DFT results

[r²SCAN+rVV10] isolated slab with 8 metal-atom layers built from bulk ferroelectric Pca21 Hf0.5Zr0.5O2 in the (101) orientation, polar axis c, Hf and Zr in alternate planes, at -3% biaxial strain, bare, faces named by its polarization as cut (remark: not checked against measurements; the film left that phase as it relaxed, and what it became depends on the search): layer-averaged cation Bader charge (cation layer 7, numbered from the positive face of the polarisation) = 2.64 e, layer-averaged cation Bader charge (cation layer 8, numbered from the positive face of the polarisation) = 2.59 e
[r²SCAN+rVV10] isolated slab with 8 metal-atom layers built from bulk ferroelectric Pca21 ZrO2 in the (110) orientation, ε_biaxial = -3%, bare slab, polar axis ∥ [001] (remark: not checked against measurements; it may have no barrier to the lower form; only metastable): layer-averaged cation Bader charge (cation layer 7, numbered from the side with the higher vacuum level) = 2.66 e, layer-averaged cation Bader charge (cation layer 8, numbered from the side with the higher vacuum level) = 2.59 e
[r²SCAN+rVV10] a free-standing (101) film of 8 cation layers cut from polar orthorhombic (Pca21) HfO2, polar axis c, with 1 × (Cl⁻ added on the positive face and H⁺ added on the negative face) per 36 Å² cell (remark: not checked against measurements): layer-averaged cation Bader charge (cation layer 7, numbered from the positive face of the polarisation) = 2.66 e, layer-averaged cation Bader charge (cation layer 8, numbered from the positive face of the polarisation) = 2.60 e